Calculated properties

r2SCAN+rVV10 predicts that Bi$_{2}$ZnTi$_{4}$ in I4/mcm has a max. atomic moment of 0.90 μB, a magnetisation μ$_{0M}$ of 0.40 T, a Fermi-level spin polarization magnitude of 29 % and an energy of the lowest non-ferromagnetic order relative to the ferromagnetic state of 13 meV per magnetic atom.
r²SCAN gives Gd3Ga in Pm-3m a max. atomic moment of 7.52 μB, a magnetisation μ$_{0M}$ of 2.51 T, a Fermi-level spin polarization magnitude of 37 % and an energy of the lowest non-ferromagnetic order relative to the ferromagnetic state of 34 meV per magnetic atom.